First-principles data

compound; symmetry; case; functional; remark; result; experiment
CdIn4As4Se; No. 160; temp. 300 K; r²SCAN+rVV10; -; "lattice contribution to the thermal conductivity parallel to a 10 W/m-K; lattice thermal conductivity along the b axis 10 W/m-K; lattice thermal conductivity along the c axis 8.1 W/m-K"; -
γ-germanium monoselenide; No. 186; temp. 600 K; r²SCAN+rVV10; -; "lattice contribution to the thermal conductivity parallel to a 3.6 W/m-K; lattice thermal conductivity along the b axis 3.6 W/m-K; lattice thermal conductivity along the c axis 0.42 W/m-K"; -
Ba2SiTe2Se2; No. 11; temp. 600 K; r²SCAN+rVV10; -; "phonon thermal conductivity (κph) 0.59 W/m-K; kL (no isotope scattering) 0.59 W/m-K; lattice thermal conductivity at a grain size of 100 nm 0.52 W/m-K; lattice heat diffusivity 0.48 mm²/s; volumetric heat capacity at constant volume 1.23 MJ/(m³ K); Cv-weighted anharmonic phonon linewidth as % of frequency 5.0"; -
tungsten sulfoselenide (WSeS); No. 164; temp. 600 K; r²SCAN+rVV10; -; "lattice contribution to the thermal conductivity parallel to a 38 W/m-K; lattice thermal conductivity along the b axis 38 W/m-K; lattice thermal conductivity along the c axis 1.2 W/m-K"; -
Pb2PdCl6; No. 14; temp. 300 K; r²SCAN+rVV10; -; "lattice contribution to the thermal conductivity parallel to a 0.68 W/m-K; lattice thermal conductivity along the b axis 0.60 W/m-K; lattice thermal conductivity along the c axis 0.61 W/m-K"; -
SrRu2O6; No. 162; temp. 300 K; r²SCAN; -; "lattice contribution to the thermal conductivity parallel to a 8.7 W/m-K; lattice thermal conductivity along the b axis 8.7 W/m-K; lattice thermal conductivity along the c axis 3.9 W/m-K"; -
ordered Hg0.25Cd0.75Te; No. 215; temp. 300 K; r²SCAN+rVV10; -; "phonon thermal conductivity (κph) 1.2 W/m-K; kL (no isotope scattering) 1.2 W/m-K; lattice thermal conductivity at a grain size of 100 nm 0.90 W/m-K; lattice heat diffusivity 1.0 mm²/s; volumetric heat capacity at constant volume 1.17 MJ/(m³ K); Cv-weighted anharmonic phonon linewidth as % of frequency 4.1"; -
Mn5Si3-type Y5Si3; -; temp. 600 K; r²SCAN; "metallic, and in good metals electrons carry most of the heat; by r2SCAN, their part is 5.5 W/(m K) at 300 K; the lattice part leaves out scattering by electrons, so may be too high"; "lattice contribution to the thermal conductivity parallel to a 2.1 W/m-K; lattice thermal conductivity along the b axis 2.1 W/m-K; lattice thermal conductivity along the c axis 1.6 W/m-K"; -
VSe; P63/mmc; at 600 K; r²SCAN; -; "lattice contribution to the thermal conductivity parallel to a 7.1 W/m-K; lattice thermal conductivity along the b axis 7.1 W/m-K; lattice thermal conductivity along the c axis 11 W/m-K"; -
Ba3Zr2VO9; No. 12; temp. 600 K; r²SCAN+U; -; "lattice contribution to the thermal conductivity parallel to a 3.0 W/m-K; lattice thermal conductivity along the b axis 2.7 W/m-K; lattice thermal conductivity along the c axis 2.8 W/m-K"; -
BaV3O8; No. 2; temp. 600 K; r²SCAN+U; -; "phonon thermal conductivity (κph) 1.6 W/m-K; kL (no isotope scattering) 1.6 W/m-K; lattice thermal conductivity at a grain size of 100 nm 1.5 W/m-K; lattice heat diffusivity 0.57 mm²/s; volumetric heat capacity at constant volume 2.83 MJ/(m³ K); Cv-weighted anharmonic phonon linewidth as % of frequency 6.9"; -
Mn2VF6; No. 136; temp. 300 K; r²SCAN+U; -; "lattice contribution to the thermal conductivity parallel to a 6.2 W/m-K; lattice thermal conductivity along the b axis 6.2 W/m-K; lattice thermal conductivity along the c axis 8.7 W/m-K"; -
Ba3Se4I2; No. 15; temp. 300 K; r²SCAN+rVV10; -; "lattice contribution to the thermal conductivity parallel to a 0.73 W/m-K; lattice thermal conductivity along the b axis 0.64 W/m-K; lattice thermal conductivity along the c axis 0.65 W/m-K"; -
LaY7O12; No. 15; temp. 300 K; r²SCAN; -; "lattice contribution to the thermal conductivity parallel to a 7.9 W/m-K; lattice thermal conductivity along the b axis 8.0 W/m-K; lattice thermal conductivity along the c axis 8.0 W/m-K"; -
Mn2HfTe4; C2/m; at 300 K; r²SCAN+rVV10; -; "phonon thermal conductivity (κph) 1.5 W/m-K; kL (no isotope scattering) 1.5 W/m-K; lattice thermal conductivity at a grain size of 100 nm 1.2 W/m-K; lattice heat diffusivity 1.0 mm²/s; volumetric heat capacity at constant volume 1.50 MJ/(m³ K); Cv-weighted anharmonic phonon linewidth as % of frequency 2.8"; -
Cu2CrSe4; No. 121; temp. 600 K; r²SCAN+rVV10; -; "lattice contribution to the thermal conductivity parallel to a 2.8 W/m-K; lattice thermal conductivity along the b axis 2.8 W/m-K; lattice thermal conductivity along the c axis 0.65 W/m-K"; -
Zn2Sn3O8; No. 186; temp. 600 K; r²SCAN; -; "lattice contribution to the thermal conductivity parallel to a 4.5 W/m-K; lattice thermal conductivity along the b axis 4.5 W/m-K; lattice thermal conductivity along the c axis 2.6 W/m-K"; -
GeSiS3; No. 14; temp. 600 K; r²SCAN+rVV10; -; "phonon thermal conductivity (κph) 0.98 W/m-K; kL (no isotope scattering) 0.98 W/m-K; lattice thermal conductivity at a grain size of 100 nm 0.83 W/m-K; lattice heat diffusivity 0.57 mm²/s; volumetric heat capacity at constant volume 1.71 MJ/(m³ K); Cv-weighted anharmonic phonon linewidth as % of frequency 4.7"; -
RbLa2NbO6; No. 12; temp. 600 K; r²SCAN; -; "lattice contribution to the thermal conductivity parallel to a 1.9 W/m-K; lattice thermal conductivity along the b axis 2.4 W/m-K; lattice thermal conductivity along the c axis 1.6 W/m-K"; -
tetragonal silver indium diselenide; -; temp. 300 K; r²SCAN+rVV10; -; "phonon thermal conductivity (κph) 0.53 W/m-K; kL (no isotope scattering) 0.53 W/m-K; lattice thermal conductivity at a grain size of 100 nm 0.48 W/m-K; lattice heat diffusivity 0.37 mm²/s; volumetric heat capacity at constant volume 1.45 MJ/(m³ K); Cv-weighted anharmonic phonon linewidth as % of frequency 6.5"; thermal conductivity = 3 W/(m K) (298 K)
BiGa2Al(BO3)4; No. 5; temp. 600 K; r²SCAN; -; "phonon thermal conductivity (κph) 3.4 W/m-K; kL (no isotope scattering) 3.5 W/m-K; lattice thermal conductivity at a grain size of 100 nm 3.0 W/m-K; lattice heat diffusivity 0.94 mm²/s; volumetric heat capacity at constant volume 3.64 MJ/(m³ K); Cv-weighted anharmonic phonon linewidth as % of frequency 3.2"; -
ZnIn2SnP4; I-42m; at 300 K; r²SCAN; -; "phonon thermal conductivity (κph) 38 W/m-K; kL (no isotope scattering) 41 W/m-K; lattice thermal conductivity at a grain size of 100 nm 10 W/m-K; lattice heat diffusivity 25 mm²/s; volumetric heat capacity at constant volume 1.54 MJ/(m³ K); Cv-weighted anharmonic phonon linewidth as % of frequency 0.33"; -
UP2S7; No. 70; temp. 300 K; r²SCAN+rVV10; -; "lattice contribution to the thermal conductivity parallel to a 0.87 W/m-K; lattice thermal conductivity along the b axis 1.4 W/m-K; lattice thermal conductivity along the c axis 2.1 W/m-K"; -
gadolinium oxyfluoride (GdOF); No. 166; temp. 600 K; r²SCAN; -; "phonon thermal conductivity (κph) 3.4 W/m-K; kL (no isotope scattering) 3.4 W/m-K; lattice thermal conductivity at a grain size of 100 nm 2.8 W/m-K; lattice heat diffusivity 1.2 mm²/s; volumetric heat capacity at constant volume 2.87 MJ/(m³ K); Cv-weighted anharmonic phonon linewidth as % of frequency 5.7"; -